Calculated properties

Q: What does TASK give for Si on Hf's site near the interface of Hf0.5Zr0.5O2/SiO2 on Si(001) (in a-Hf0.5Zr0.5O2, 0.9 Å from interface 2, the first SiO2–Hf0.5Zr0.5O2 interface, 6-fold O-coordinated site) (remark: one site in one model; shallow levels aren't counted)?
A: The stable defect charge state q from VBM to CBM of Si is 0.00 e.

Task: estimate the r2SCAN-D4//ωB97X-D3(BJ) result for the initial complex formed between Zn(C2H5)(OH) and H2O in the gas phase before protolytic cleavage to Zn(OH)2 and C2H6 (singlet state) (remark: not checked against measurements).
Answer: enthalpy relative to the separated reactants at 298 K -46.9 kJ mol⁻¹

Task: estimate the rev-vdW-DF2//r2SCAN+rVV10 result for the reaction I* + H* → HI(g) (recombinative desorption) at the two atoms of one dimer (Ge-I and Ge-H) on otherwise Cl-terminated Ge(001)-(2×1) (2.56 nm² surface cell) (remark: not checked against measurements).
Answer: reaction energy to the separated products 1.83 eV

Q: What does LAK on r2SCAN geometries give for a Ga atom (neighbours O at 1.86, 1.88, 1.89, 2.01 and 2.04 Å; nearest metal Ga at 2.84 Å; 4.55 Å from the defect) at an O vacancy (charge +1; the missing O was bonded to 1 Ga and 2 Zn; nearest metals Ga at 1.6 Å, Zn at 1.9 Å, Zn at 2.1 Å, Ga at 2.9 Å and Zn at 3.4 Å) in amorphous Ga-Zn mixed oxide with a molar Ga-to-Zn ratio of 1:2 (remark: not checked against measurements; a learned potential made the glass; the isotropic part lacks core polarization; this form is never the stable one in HSE06)?
A: The isotropic component of the ⁶⁹Ga hyperfine coupling tensor is 68.5 MHz, the smallest-magnitude principal value of the ⁶⁹Ga hyperfine tensor is 64.3 MHz, the ⁶⁹Ga hyperfine principal value (intermediate in magnitude) is 64.4 MHz and the largest-magnitude principal value of the ⁶⁹Ga hyperfine tensor is 76.8 MHz.

Q: What does r2SCAN+rVV10//rev-vdW-DF2 give for the reaction 6 Al(C2H5)3(g) + 1/2 [ScCl3]2(g) → Al3Sc(s) + 3 Al(C2H5)2Cl(g) + 12 C2H4(g) + 6 H2(g) (remark: this method missed its lab check, putting depositions too far uphill)?
A: The reaction free energy at 300 °C with each gas at 1 bar is -0.47 eV.

Q: What does PBE0-D3(BJ)//ωB97X-D3(BJ) give for the gas-phase dissociative ionization e⁻ + La(NH2)(NMe2)2 → La(NH2)(NMe2)⁺ + NMe2 + 2 e⁻ (remark: not checked against measurements)?
A: The minimum energy thermochemically required for the reaction at 0 K is 8.04 eV.

Q: What does HSE06 on r2SCAN+rVV10 geometries give for NaCl-type AlN with silicon substituting for 4.17% of the cations and carbon for 4.17% of the anions (zero external stress, random alloy modelled by one Al46Si2C2N46 SQS) (remark: the same calculation in r2SCAN+rVV10 missed its lab check)?
A: The energy difference from the wurtzite phase, E − E_wurtzite is 342.8 meV per formula unit.

Task: estimate the HSE06 result for C-site N neighboring a C-on-Si antisite defect in 4H-SiC (4H polytype, charge 0, spin 1/2, on the hexagonal site of C and the quasi-cubic site of Si, about Cs symmetry, nucleus: C with 1 C at 1.57 Å and 3 Si at 1.91 to 1.93 Å, 1.57 Å from the atom with the most spin).
Answer: ¹³C hyperfine tensor eigenvalue with the smallest absolute value -19.3 MHz, middle principal component of the carbon-13 HFC tensor (ordered by magnitude) -22.5 MHz, ¹³C hyperfine principal value A_zz (largest in magnitude) -24.6 MHz and core-polarization contribution to the ¹³C isotropic hyperfine coupling constant 1.44 MHz

Task: estimate the PBEsol ΔSCF on r2SCAN+rVV10 geometries result for a Ti atom (in Cl3Ti; bonded to 3 Cl, and to 3 Ag of the surface) of the adsorbed product of the step TiCl4 → TiCl3* + Cl* on Ag(111) (clean surface) (θ = 0.87 nm⁻²) (remark: its lab check passed, but had no case like this; its calibration, in a metal, may not carry over; the product may have lower forms; less sure for a transition metal in a compound).
Answer: Ti 2p3/2 core-level binding energy relative to E_F (calibrated against one experimental peak) 455.23 eV

Q: What does HSE06 on r2SCAN geometries give for an O atom (bonded to 2 Ga and 1 Zn; 1.77 Å from the defect) at interstitial H (charge +1; as a hydroxyl; nearest metals Zn at 2.3 Å, Zn at 2.4 Å, Zn at 2.5 Å, Ga at 2.8 Å and Zn at 2.8 Å) in a-In–Ga–Zn–O with cation ratio In:Ga:Zn = 1:3:6 (remark: such values missed their lab check; a learned potential made the glass)?
A: The ¹⁷O C_Q is -3.26 MHz.

Task: estimate the RPBE//rev-vdW-DF2 result for the dissociation of adsorbed ZnI2 into adsorbed ZnI and I on Mo(110).
Answer: energy of the activated complex relative to the reactant in the gas phase -2.26 eV

Q: What does r2SCAN give for an In atom (with a share of the trapped electrons; neighbours O at 2.17, 2.23, 2.31 and 2.34 Å; nearest metal Ga at 2.76 Å; 1.94 Å from the defect) at an O vacancy holding one H (charge -1; as H on metal; the missing O was bonded to 1 In and 2 Ga; nearest metals Ga at 1.7 Å, Ga at 1.9 Å, In at 1.9 Å, In at 3.2 Å and In at 3.3 Å) in amorphous In-Ga mixed oxide with a molar In-to-Ga ratio of 2:1 (remark: a learned potential made the glass; it may ionize in a larger cell; metals trap two of the electrons, and in HSE06 such forms are almost never as stable as charge +1)?
A: The Δn_s in the atomic sphere relative to the same atom without the defect is 0.19.

Q: What does r2SCAN give for O at a vacancy of Pd near Pd on Al's site in Pd2Al3 in P-3m1 (substituting one 2d Al atom) (remark: not checked against measurements)?
A: The formation energy relative to that of interstitial O next to a vacancy of Al, vacancy on the 2d Al site is -0.56 eV.

Task: estimate the rev-vdW-DF2 result for SiHCl3(ads) on C54-TiSi2(111) (Si-term., 5.9 I/nm² preadsorbed) (surface cell area 1.36 nm²) (remark: the layer has a lower arrangement that the search missed).
Answer: total net Bader charge summed over the adsorbate atoms -0.04 e, adsorption-induced work function shift Δφ 0.03 eV and harmonic ν_max of the adsorbate 2232 cm-1

Task: estimate the r2SCAN+rVV10 result for the clean ZrN(100) surface after uptake of 2.4 S atoms/nm² (0.84 nm² surface cell).
Answer: mean Bader charge of added S bonded to 2 Zr -1.10 e and mean length of the S-Zr bonds formed by added S with Zr coordination number 2 2.546 Å

Q: What does ωB97M-V/SMD//B3LYP-D4 give for the aqueous cleavage of the Sn-O bond of Sn(OH)3-OGa(OH)2(H2O) (a cluster model of an oxide of In, Ga, Zn or Sn, such as IGZO or ITO) by acid hydrolysis with H3O⁺ (3 extra explicit H2O, [etchant] = 1 M, hydrolysis pathway) (remark: this method missed its lab check; the metal has fewer neighbors than in many solids, so may react far more easily than its film; the metal may hold too few waters; ωB97M-V's barriers on metals are below measured ones; forms with a further bridge, which can be much lower, were left out)?
A: The in vacuo electronic energy contribution to the free energy of activation at 25 °C is 33.4 kJ mol⁻¹, the continuum solvation contribution to the Gibbs energy of activation at 25 °C is 11.6 kJ mol⁻¹, the contribution of the zero-point energy change to the free energy of activation at 25 °C is 2.0 kJ mol⁻¹, the thermal enthalpy term in the activation free energy at 25 °C is -4.3 kJ mol⁻¹ and the −TΔS contribution to ΔG‡ at 25 °C is 8.6 kJ mol⁻¹.

Task: estimate the r2SCAN result for a Ga atom (neighbours O at 1.83, 1.85, 1.90, 1.99 and 2.08 Å; nearest metal Ga at 2.69 Å; 4.86 Å from the defect) at an O vacancy holding one H (charge 0; as H on metal; the missing O was bonded to 3 Ga; nearest metals Ga at 1.9 Å, Ga at 2.1 Å, Ga at 2.1 Å, Ga at 3.1 Å and Ga at 3.6 Å) in amorphous-phase Ga2O3 (remark: not checked against measurements; a learned potential made the glass; this method's Ga and In couplings were 30 to 70% too small in two measured radicals; the isotropic part lacks core polarization; this form is never the stable one in HSE06).
Answer: isotropic component of the ⁶⁹Ga hyperfine coupling tensor 141 MHz, smallest-magnitude principal value of the ⁶⁹Ga hyperfine tensor 137 MHz, ⁶⁹Ga hyperfine principal value (intermediate in magnitude) 138 MHz and largest-magnitude principal value of the ⁶⁹Ga hyperfine tensor 147 MHz

Q: What does PBEsol give for Pca2₁ ZrO2 with 6.25% Sr on cation sites, compensated by vacancies on 3.12% of O sites (film orientation (001), biaxial strain +2%, one Zr30Sr2O62 SQS, switching path: uniform, via Pbcm, oxygen through the cation planes) (remark: not checked against measurements)?
A: The switching barrier E_b is 125.8 meV per formula unit, the E_reversed − E_initial (dopants fixed in place) is 0.1 meV per formula unit and the half the switched polarization along c is 65.4 μC/cm2.

Q: What does ωB97M-V//ωB97X-D3(BJ) give for the gas-phase abstraction Pt(CH3)2(cod) + F → Pt(CH2)(CH3)(cod) + HF (cod: 1,5-cyclooctadiene) (remark: this method missed its lab check on transition metals' reaction enthalpies)?
A: The molar reaction enthalpy Δ_rH at T = 298 K is -155.7 kJ mol⁻¹, the Gibbs free energy change for the reaction at 100 °C and 1 bar is -164.2 kJ mol⁻¹, the Gibbs free energy change for the reaction at 200 °C and 1 bar is -166.7 kJ mol⁻¹, the Gibbs free energy change for the reaction at 300 °C and 1 bar is -169.3 kJ mol⁻¹ and the Gibbs free energy change for the reaction at 400 °C and 1 bar is -172.0 kJ mol⁻¹.

Task: estimate the rev-vdW-DF2 result for SiBr3Cl adsorbed on Si-terminated HfSi(210) (axes b < c < a).
Answer: adsorption zero-point energy difference, adsorbed minus free state 0.01 eV, total net Bader charge summed over the adsorbate atoms -0.19 e, ΔWF on adsorption, 1.07 nm² per adsorbate -0.31 eV and harmonic ν_max of the adsorbate 546 cm-1

Task: estimate the HSE06 ΔSCF on r2SCAN geometries result for N on O's site next to Sr on Hf's site in monoclinic HfO2 in P21/c (charge -1, on the O site with 3 Hf at 2.04 to 2.14 Å, atom: Hf with 6 O at 1.96 to 2.40 Å and 1 N at 2.10 Å, 2.1 Å from the defect) (remark: such values missed their lab check, which had only other elements; the frozen core may make Hf's shifts 10 to 20% too large).
Answer: change in hafnium 4f binding energy from its perfect-crystal value -0.63 eV

Task: estimate the RPBE ΔSCF on r2SCAN+rVV10 geometries result for a surface Ni atom (bonded to 6 Al and 4 Ni, and to Cl and W of the adsorbate; level with the adsorbate-free surface's top heavy atom) beside intact adsorbed WCl6 on bare NiAl(110) surface (θ = 1.08 nm⁻²) (remark: its lab check passed, but had no case like this; partly dissociated, with a bond stretched by over 18%; may be in another magnetic state; at best metastable, as a reacted form is lower).
Answer: Ni 2p3/2 core-level binding energy relative to E_F (calibrated against one experimental peak) 852.73 eV and Ni 2p3/2 core-level shift with respect to the substrate line -0.15 eV

Q: What does binary-encounter-Bethe (BEB) theory on G0W0 levels//ωB97X-D3(BJ) give for gaseous Cu(NH2)2 (name: diamidocopper) (remark: not checked against measurements)?
A: The σ_max (total electron-impact ionization) is 9.66 Å² and the electron kinetic energy at the ionisation cross-section peak (E_peak) is 90 eV.

Task: estimate the HSE06 on r2SCAN geometries result for the 18 Ga atoms in a-In–Ga–Zn–O with cation ratio In:Ga:Zn = 2:1:1 (quenched, defect-free, sample ID 8) (remark: such values missed their lab check; a learned potential made the glass).
Answer: ⁷¹Ga C_Q magnitude averaged over all sites 18.2 MHz, ⁷¹Ga QCC C_Q (mean magnitude over the 11 atoms with oxygen coordination number 4) 19.1 MHz and ⁷¹Ga QCC C_Q (mean magnitude over the 7 atoms with oxygen coordination number 5) 16.8 MHz

Q: What does rev-vdW-DF2 give for Al(C2H5)3 adsorbed on θ-CuAl2(101) (Al/Cu-terminated) (remark: this method missed its lab check; some starts fell apart, so it may be short-lived)?
A: The energy of adsorption (negative = exothermic) is -1.17 eV and the formation energy referenced to solid Al and gas-phase CH4 and H2 is 3.24 eV.

Task: estimate the r2SCAN+rVV10 result for the reaction 1/2 F2(g) → F(surface) on clean HfN(100) surface after uptake of 1.2 F atoms/nm² (0.81 nm² surface cell) (remark: not checked against measurements).
Answer: average ΔE of reaction over the coverage range from zero to the present coverage -5.56 eV

Task: estimate the rev-vdW-DF2 on r2SCAN+rVV10 geometries result for one H atom on free-standing monolayer h-BN with a six-atom hole (one ring) whose 6 rim atoms each carry one H (at the landing position).
Answer: net spin moment 1 Bohr magnetons

Task: estimate the HSE06 on r2SCAN geometries result for Ni diffusing by the vacancy mechanism in Ta2AlC in P63/mmc (replacing aluminum, with an aluminum-site vacancy as its partner) (remark: not checked against measurements; a lower path may be missing; a hybrid on so coarse a k-mesh is unreliable in a metal; activation energies built on it missed their lab check).
Answer: barrier to migration parallel to the (001) plane 0.67 eV

Q: What does PBEsol on rescaled r2SCAN geometries give for a freestanding nanowire (growth direction [10-10], diameter 0.48 nm) of Re in P63/mmc (6 atoms in one repeat length) (remark: functionals differ widely on its moments)?
A: The max. site magnetic moment is 0.00 Bohr magnetons.

Task: estimate the RPBE on r2SCAN+rVV10 geometries result for a wurtzite-phase Al0.67Sc0.33N(0001) layer between two aluminum (111) contacts held at the same potential (8 cation planes thick, ordered alloy with zigzag chains of the rarer cation, fcc Al strained to fit the film, abrupt single-domain model, polarized from bottom to top, with one N vacancy in the layer of cation plane 7 from the bottom, one per 55 Å², neutral cell) (remark: not checked against measurements; an electrode reconstructed).
Answer: ΔE_vac (ref. N2, 0 K, uncorrected) 3.67 eV

Task: estimate the HSE06 on r2SCAN+rVV10 geometries result for a substrate-free ZrO2 film with a thickness of 6 cation layers, cut parallel to the (100) plane of the polar Pca21 crystal (polar along c, peroxide formed by adding 1 O to each face of the 26 Å² cell) (remark: not checked against measurements; the bare film is only metastable; it may have no barrier to the lower form; only metastable).
Answer: adsorption energy per O atom as peroxide, relative to the bare film and O2 (negative if favorable) 0.220 eV and Δ(E_vac − E_VBM) relative to the bare film (bulk VBM, mean of the two faces) -0.09 eV

Q: What does HSE06 give for Ca on Al's site next to Si on Al's site in α-Al2O3 in R-3c (charge +1, spin 1/2, about C1 symmetry, nucleus: O with 4 Al at 1.84 to 1.98 Å, 2.8 Å from the atom with the most spin)?
A: The isotropic part of the ¹⁷O hyperfine tensor is -3.40 MHz, the anisotropic ¹⁷O hyperfine coupling constant b (A∥ = a + 2b) is -4.18 MHz, the ¹⁷O quadrupole coupling constant is 2.23 MHz, the η_EFG is 0.60, the spin-up minus spin-down electron count in the atom's Voronoi cell is 0.022 electrons and the N_s↑ − N_s↓ in the atom's PAW sphere is 0.001 electrons.